* C$_2$H$_5$/Ir(100): RPBE//rev-vdW-DF2 (remark: the same calculation in rev-vdW-DF2 missed its lab check) energy of formation from CH$_4$(g) and H$_2$(g) 1.41 eV
* rutile TiO2 in P42/mnm, Ni on Ti's site, in the growth that favours it most, with chemical potentials relative to the elements of -1.42 eV for Ni and -7.76 eV for Ti: r2SCAN with HSE06 band edges (remark: not checked against measurements) charge-state +2 formation energy (E$_F$ at the VB maximum) 1.14 eV, charge-state +1 formation energy (E$_F$ at the VB maximum) 2.27 eV